Calculated properties

Q: What does DFT (r2SCAN) give for Sc$_{4}$Co$_{3}$Al$_{16}$ (P4/mmm, tetragonal)?
A: The modulus of elasticity in shear is 73 GPa and the E is 178 GPa.

Q: What does DFT (r2SCAN) give for Ta$_{2}$BN (Cmcm, orthorhombic)?
A: The modulus of elasticity in shear is 197 GPa and the E is 491 GPa.

Task: estimate the r2SCAN+D4 result for HfZrS$_{6}$ (Pm, monoclinic).
Answer: average volume per atom 21 Å^3/atom

Task: estimate the DFT (r2SCAN) result for Pt5Cu2Sn (Pbam).
Answer: ΔH$_{f}$ -0.3 eV atom⁻¹